otherwise H-terminated 4H-SiC(0001) with bilayer steps, reaction SiH2(g) + CH3* → CH2(SiH3)* (insertion in a surface bond) at a surface C atom at a step's edge, H* on an C next to the site, 2.62 nm² cell | ωB97M-V//r2SCAN+rVV10 (remark: not checked against measurements; a structure isn't fully relaxed) | transition-state energy relative to the separated reactants: 0.75 eV
Pt single atom on free-standing 1L h-BN with a four-atom vacancy cluster (one N plus three neighbours) whose 6 rim atoms are substituted by O | r2SCAN+rVV10 (remark: this method missed its lab check) | binding energy at the most stable site, relative to the free atom (positive = bound): 1.04 eV | energy at the penetration transition state, referenced to the free atom: -0.38 eV | lowest-energy-site energy with respect to bulk platinum: 5.07 eV | energy of the penetration transition state referenced to bulk Pt: 5.73 eV | energy at the global minimum site vs. adatom on the pristine sheet: 0.67 eV | transition-state energy of through-layer migration, adatom on the pristine layer as reference: 1.33 eV
the gas-phase dissociative ionization e⁻ + IrS3 → IrS2⁺ (rearranged) + S + 2 e⁻ | PBE0-D3(BJ)//ωB97X-D3(BJ) (remark: not checked against measurements; a ground state's spin is unsure) | thermochemical threshold at 0 K: 12.77 eV
dual cation-doped m-ZrO<sub>2</sub> (P21/c) with Y on 12.5% and Ce on 6.25% of cation sites and charge-compensating vacancies on 3.12% of O sites, σ = 0, single SQS configuration, Zr<sub>26</sub>Y<sub>4</sub>Ce<sub>2</sub>O<sub>62</sub> | r2SCAN+rVV10 | effective coordination number of yttrium: 6.6 | mean bond distance of Y to its bonded neighbours: 2.279 angstrom | effective coordination number of zirconium: 6.5 | mean bond distance of Zr to its bonded neighbours: 2.136 angstrom | effective coordination number of cerium: 6.7 | mean bond distance of Ce to its bonded neighbours: 2.272 angstrom
gas-phase reaction Mn(hfac)2 + H2O → Mn(OH)(hfac) + Hhfac, hfac: hexafluoroacetylacetonato | r2SCAN-D4//PBE0-D3(BJ) (remark: not checked against measurements) | ΔH(298 K) of reaction: 118.1 kJ mol⁻¹
gas-phase reaction TaFCl4 → TaFCl3 + Cl | ωB97M-V//PBE0-D3(BJ) | bond dissociation enthalpy at 298 K: 363.3 kJ mol⁻¹ | Gibbs free energy change of the reaction at 298 K and 1 bar: 317 kJ mol⁻¹ | Gibbs free energy change of the reaction at 500 K and 1 bar: 286 kJ mol⁻¹ | Gibbs free energy change of the reaction at 700 K and 1 bar: 255 kJ mol⁻¹
indium aluminum nitride InAl<sub>7</sub>N<sub>8</sub> [Cm, No. 8], Bi incorporated on the In sublattice (Bi<sub>In</sub>), ordered alloy | r²SCAN | net atomic charge of Bi from Bader analysis, defect charge state +2: 1.90 e | net atomic charge of Bi from Bader analysis, defect charge state +1: 1.63 e | net atomic charge of Bi from Bader analysis, defect charge state 0: 1.42 e
bare W(110), ordered monolayer of the carboxylic acid C7H6O2 (R-COOH → RCOO* + ½ H2, R = phenyl), 4.72 molecules per nm², 2 per cell | rev-vdW-DF2 (remark: this kind of calculation missed its lab check) | film thickness from the topmost atom of the uncoated substrate to the topmost atom of the monolayer, ignoring hydrogen: 6.9 angstrom